Simulation summary

Ni5Ag3In4 (space group #156), [11-20] axis strained by +4.5%, remaining dimensions unchanged by PBEsol (remark: doubtful) → energy relative to the unstrained cell 17.50 meV/atom
Li2Ba2AsBi (space group #51) by r2SCAN → volume 30.4 Å³ per atom
CdZn3Se3Te (space group #44) by LDA (remark: doubtful: it includes the strain energy of another functional's geometry) → energy relative to the R3m order 2.328 meV/atom
Ta5Al (space group #12), under an applied pressure of 6 GPa by LDA → computed band gap 0.00 eV